α-cristobalite SiO$_2$(101) slab bearing 4.9 single silanols (≡Si-OH) per square nanometer of surface, band of the Si-O stretch of O bonded to Hf and Si (mixed with the Hf-O stretch of O bonded to Hf and Si; one mode per cell) at the reacting site before the step O-HfCl3* + MeNH2 → O-HfCl2(NHMe)* + HCl (earlier: HfCl4 binds at O-H and loses Cl as HCl), cell covering 1.6 square nanometres by r²SCAN+rVV10 -> bond length averaged over the stretching bonds 1.620 Å, bond-parallel Cartesian force constant k$_∥$ between the two bonded atoms 23.5 eV/Å², relative weight of the specified vibration in the band 53 %
a-InGaZnO$_4$ terminated by OH at an areal density of 6.9 nm⁻², band of the symmetric Si-C stretch of CH3 bonded to Si (one mode per cell) at the reacting site before the step O-H* + O-SiMe2(NMe2)* → (O)2SiMe2* + HNMe2 (earlier: SiMe2(NMe2)2 binds at O-H and loses NMe2 as HNMe2), cell covering 1.2 square nanometres by PBEsol (remark: one small patch, and a learned potential made the glass) -> bond length averaged over the stretching bonds 1.862 Å
adsorbate-free Ru(0001), band of the symmetric C-H stretch of CH3 bonded to three Ru (one mode per cell) at the reacting site after the step AlMe2(OiPr) → AlMe(OiPr)* + Me*, cell covering 1.0 square nanometres by r²SCAN+rVV10 (remark: the product may have lower forms) -> bond length averaged over the stretching bonds 1.119 Å, bond-parallel Cartesian force constant k$_∥$ between the two bonded atoms 24.1 eV/Å²
Ge(111), with one H on each top Ge atom, band of the antisymmetric C-H stretch of CH3 bonded to N (the lower in wavenumber of 2 such; 9 modes per cell) at the reacting site after the step Ge-H* + Hf(NMe2)4 → Ge-Hf(NMe2)3* + HNMe2, 1.2 nm² cell by r²SCAN+rVV10 (remark: the product may have lower forms) -> bond length averaged over the stretching bonds 1.100 Å, bond-parallel Cartesian force constant k$_∥$ between the two bonded atoms 27.8 eV/Å²
hydroxylated (-111)-oriented monoclinic HfO$_2$ surface with 2.3 × 10¹⁴ terminal and 2.3 × 10¹⁴ bridging OH per cm², band of the symmetric Hf-O stretch of OH bonded to two Hf (mixed with the symmetric Hf-O stretch of O bonded to two Hf; 3 modes per cell) at the reacting site before the step (O)2HfCl2* + H2O → (O)2HfCl(OH)* + HCl (earlier: HfCl4 binds at O-H and loses Cl as HCl, then the grafted group loses Cl as HCl to another O-H), cell covering 1.3 square nanometres by rev-vdW-DF2 -> bond length averaged over the stretching bonds 2.133 Å